Computed values

Task: estimate the PBEsol result for monoclinic LiSc2OsO6 (space group P21/c, #14) (under biaxial strain of +1.5% in the (001) plane, other dimensions fixed).
Answer: maximum local spin moment 1.983 Bohr magnetons, strain energy E_s 4.849 meV/atom and avg. in-plane stress (+ = tension) 5.297 GPa

Q: What does LDA give for D022 NbAl3 (applied [100]–[001] shear of +1.5%)?
A: The density of states N(E) averaged over approximately E_F ± 0.2 eV is 0.160 states/eV per atom, the Fermi-surface average of v_F is 2.941 10⁵ m/s, the strain energy E_s is 1.209 meV/atom and the shear stress is 1.690 GPa.

Q: What does r2SCAN give for hexagonal Y3InN2 (space group P63/mmc, #194) (under an applied pressure of 4 GPa)?
A: The calculated band gap is 0.00 eV.

Q: What does MACE-MPA-0 (machine-learned potential) give for orthorhombic ordered MgSe0.5Te0.5 (space group Pmc21, #26) (Pm ordered phase, 67% dissimilar pairs)?
A: The cell volume per atom is 30.5 Å^3/atom.

Q: What does TM give for monoclinic AuSnSb (space group C2, #5) (remark: doubtful: it relaxed to a cell whose proportions differ from the given one's by over 8%)?
A: The density of states N(E) averaged over approximately E_F ± 0.2 eV is 0.345 states/eV per atom.

Task: estimate the r2SCAN result for orthorhombic NbCr2InB4 (space group Pmmm, #47).
Answer: E_f -0.31 eV per atom

Task: estimate the PBEsol result for triclinic ScGaAl2N4 (space group P1, #1).
Answer: energy difference ΔE with respect to the Pm arrangement having 46% dissimilar-atom pairs -1.536 meV/atom

Q: What does r2SCAN give for Cd3SnS3Te (space group Amm2)?
A: The E_f is -0.51 eV per atom.

Task: estimate the LDA result for Ta3Os (space group Pm-3n).
Answer: density of states N(E) averaged over approximately E_F ± 0.2 eV 0.594 states/eV per atom

Q: What does LDA give for rhombohedral CdS (space group R3m, #160) (uniaxial strain ∥ [1-100]: -1.5%)?
A: The m_h* (harmonic average over directions) is 0.322 m_e, the strain energy E_s is 0.817 meV/atom and the applied uniaxial stress (σ > 0 for tension) is -0.722 GPa.
Measurements on unstrained CdS (wurtzite, zincblende) find a hole mass of 0.8 m_e (300 K).

Task: estimate the PET-MAD-S 1.6 (machine-learned potential) result for rhombohedral MgZn3C4N8 (space group R-3m, #166).
Answer: bulk modulus 114 GPa

Task: estimate the PET-OMAD-S+D3(BJ) (machine-learned potential) result for orthorhombic ordered Mg0.5Zn0.5S (space group Pmc21, #26).
Answer: cell volume per atom 20.3 Å^3/atom

Q: What does PBEsol give for Eu3HgSTe3 (space group R3m)?
A: The E_f is -1.35 eV per atom.

Task: estimate the r2SCAN result for Mo6Co7 (space group R-3m).
Answer: density of states N(E) averaged over approximately E_F ± 0.4 eV 1.081 states/eV per atom, spin polarisation in the vicinity of the Fermi level -21.47 % and maximum local spin moment 1.843 Bohr magnetons

Q: What does HSE06 give for monoclinic HfCr3C2N2 (space group C2/m, #12)?
A: The E_f is 0.07 eV per atom.

Task: estimate the PBEsol result for In4NAs2Sb (space group R3m).
Answer: density of states N(E) averaged over approximately E_F ± 0.2 eV 0.109 states/eV per atom

Task: estimate the B3PW91 result for Cu4Cd2Ge2SeSTe6 (space group Cm) (-1.5% biaxial strain in the (001) plane).
Answer: calculated E_g^dir 0.944 eV

Task: estimate the PBEsol result for YRu3Ni2 (space group P6/mmm) (on the lattice of YFe3Ni2).
Answer: net magnetic moment μ 0.00 Bohr magnetons per atom

Q: What does vdW-DF3-opt1 give for monoclinic YScO4 (space group Cm, #8)?
A: The calculated band gap is 3.54 eV.

Task: estimate the SCAN+rVV10 result for tetragonal Tl2NbO3F (space group I4mm, #107) (uniaxial strain ∥ [100]: -1.5%) (remark: doubtful).
Answer: electron band mass 0.48 m_e

Task: estimate the vdW-DF-cx result for tetragonal TaPd2In (space group P4/mmm, #123).
Answer: cell volume per atom 17.2 Å^3/atom

Q: What does HSE06 give for CaIn2Te4 (space group I422) (-1.5% biaxial strain in the (001) plane)?
A: The calculated band gap is 1.44 eV.

Task: estimate the r²SCAN+rVV10 result for rhombohedral Sc4PtNi2Sn (space group R-3m, #166).
Answer: density of states N(E) averaged over approximately E_F ± 0.2 eV 0.647 states/eV per atom

Task: estimate the LDA result for monoclinic LiAsO2 (space group P21/m, #11) (remark: doubtful: it relaxed to a cell whose proportions differ from the given one's by over 8%).
Answer: cell volume per atom 12.0 Å^3/atom

Task: estimate the MACE-MPA-0 (machine-learned potential) result for trigonal KFeAlH6 (space group P312, #149).
Answer: E_f -0.25 eV per atom

Q: What does r2SCAN give for hexagonal Nb2SiC (space group P63/mmc, #194) (under biaxial strain of +2% in the (0001) plane)?
A: The density of states N(E) averaged over approximately E_F ± 0.2 eV is 0.315 states/eV per atom, the strain energy E_s is 8.869 meV/atom and the avg. in-plane stress (+ = tension) is 5.243 GPa.

Q: What does PBEsol give for Be8HfZr3 (space group Fmmm)?
A: The calculated band gap is 0.00 eV.

Task: estimate the LDA result for orthorhombic CaFeN3 (space group Cmcm, #63).
Answer: density of states N(E) averaged over approximately E_F ± 0.2 eV 0.601 states/eV per atom

Task: estimate the SG4 result for orthorhombic BeCd3Se2Te2 (space group Pmm2, #25) (remark: without LO-TO splitting).
Answer: maximum zone-center phonon frequency (no LO-TO splitting) 438 cm-1

Task: estimate the HSE06 result for SrWO4 (space group I41/amd) (on the lattice of BaWO4).
Answer: elastic stiffness constant C33 76.01 GPa, elastic stiffness constant C44 15.30 GPa, polycrystalline Poisson's ratio ν (Hill average) 0.263, aggregate compressional wave velocity V_P 3.174 km s⁻¹, polycrystalline transverse sound velocity 1.800 km s⁻¹ and Debye temperature (elastic) 221.8 K

Q: What does N12 give for monoclinic Sn7Ge5Si2 (space group Cm, #8) (remark: doubtful: it includes the strain energy of another functional's geometry)?
A: The E_f is 0.08 eV per atom.

Task: estimate the PBEsol result for tetragonal Sc4CoAg3 (space group P4/mmm, #123) (uniaxial strain ∥ [001]: +2.4%).
Answer: strain averaged over the two transverse directions -1.029 %